Calculated properties

Au₂Y₆TeSe₃ (space group C2/m)
functional: HSE06
calculated band gap: 0.00 eV

ordered W₀.₅Mo₀.₅Te₂ (space group P-6m2)
functional: HSE06
calculated band gap: 1.20 eV